DFT results

According to HSE06+D3(BJ), Zr3Te5Se [R3] has a V/N of 27.3 Å³/atom. At the LDA level, Hf<sub>2</sub>ZrS<sub>4</sub>Se<sub>2</sub> [P3m1] shows a V/N of 21.7 Å³/atom. According to AM05, Zr<sub>6</sub>CoSe<sub>2</sub> [P-62m] has a V/N of 18.7 Å³/atom. At the r2SCAN level, NaBVO<sub>4</sub> [I-4] shows a V/N of 12.1 Å³/atom. At the r²SCAN+SOC level, HfGe [Cmcm] shows a V/N of 18.1 Å³/atom. According to LDA, Bi<sub>4</sub>SeTe<sub>5</sub> [C2/m] has a V/N of 33.5 Å³/atom. According to r²SCAN+D3(BJ), Nb<sub>4</sub>Se<sub>5</sub>STe<sub>2</sub> [P1] has a V/N of 23.2 Å³/atom. At the OFR2 level, HfTaNbCu [F-43m] shows a V/N of 16.9 Å³/atom.